{"formula": "Ga3AlAsSb3", "sg": "P3m1, trigonal", "case": "uniaxial strain ∥ [11-20]: -3%, transverse dimensions constant", "xc": "PBEsol", "electronic density of states near the Fermi level (within about 0.2 eV) [states/eV per atom]": 0.031, "strain energy per atom [meV/atom]": 7.935, "σ_uniaxial (tensile > 0) [GPa]": -3.220}